Simulation summary

rhombohedral Y$_{3}$O$_{3}$TeCl (R3m, rhombohedral); HSE; calculated smallest direct gap 1.61 eV; calculated band gap in the presence of spin-orbit coupling 1.27 eV
orthorhombic ZnSiN$_{2}$ (100); r²SCAN; γ$_{surf}$ 2.1 J m-2
tetragonal B$_{2}$SeS$_{2}$ (I$\bar{4}$, tetragonal); r²SCAN+rVV10; calculated E$_{g}$ 3.1 eV
tetragonal K$_{2}$BaCu$_{4}$F$_{16}$ (P422, tetragonal); r²SCAN; average volume per atom 16 Å3/atom
V4MnFe3 (P4/mmm), (104) surface; r²SCAN; γ$_{surf}$ 2.6 J m-2
trigonal MnTiN$_{2}$ (P3m1, trigonal); r²SCAN; energy gain of the lowest magnetic state found (collinear or noncollinear) over the trial's own order 36.6 meV per magnetic atom; stabilisation energy of non-collinear magnetic order at fixed crystal structure 53.7 meV per magnetic atom; angle between the closest noncollinear magnetic moments 120 degrees; energy gain of noncollinear order over the lowest collinear state 36.6 meV per magnetic atom; E(lowest coplanar or collinear) − E(noncoplanar) 0.0 meV per magnetic atom; E$_{FM}$ − E$_{min}$ (minimum over collinear and non-collinear orders) 527 meV per magnetic atom
hexagonal CsCr$_{2}$OsO$_{6}$ (P6$_{3}$22, hexagonal); r²SCAN; r²SCAN-calculated μ_0M_s 0.00 T
tetragonal La$_{2}$Ni$_{2}$Se$_{5}$ (P4/mmm, tetragonal); r²SCAN+rVV10; average volume per atom 21 Å3/atom